Simulation summary

germanium (100) surface in the 2×1 reconstruction with one bromine atom at each end of every dimer, etch step (*Ge)2GeBr2 + HBr(g) → (*Ge)GeBr3 + *GeH (HBr breaking the Ge-Ge back bond; once the site has reacted with 1 Br2), computational cell spanning 1.28 nm² in the surface plane by HSE06-D3(BJ)//r2SCAN+rVV10 (remark: includes the strain of a crowded layer; its k-points omit Γ, so the gap may be too wide; one ligand starts as a bridge to another atom; other bonds change too) -> computed electronic gap of the thin slab model at the TS geometry, counting surface states 1.30 eV
OSG network (SiCOH) of composition Si30C10O55H30 with a third as many CH3 groups as silicon atoms, reaction Si-O + NH3 → Si-NH2 + H-O of one molecule with one Si-O bond, at the bond with the lowest-energy activated complex found by PBE0-D3(BJ) on r2SCAN+rVV10 geometries (remark: barely checked against measurements; the glass is a bond-switching model; probably about 0.2 eV too low, to judge by coupled cluster on molecules) -> activation energy relative to the molecule's lowest-energy state next to the bond 0.98 eV
Ni2Si (Pnma), carbon diffusing interstitially, C adjacent to 4 Ni and 2 Si at the highest saddle for diffusion parallel to the (100) plane by r²SCAN -> C Bader charge -1.51 e, V_Bader(C) 9.2 Å^3
polar orthorhombic (Pca21) Hf0.5Zr0.5O2 with Ca on 3.12% of the cation sites and compensating vacancies on 1.56% of the O sites, (111) film at +2% biaxial strain, one quasi-random Zr16Hf15CaO63 cell by r2SCAN+rVV10 -> Ca effective coordination number 6.0, mean bond length at Ca sites 2.317 Å, Hf effective coordination number 6.6, mean bond length at Hf sites 2.138 Å, Zr effective coordination number 6.5, mean bond length at Zr sites 2.151 Å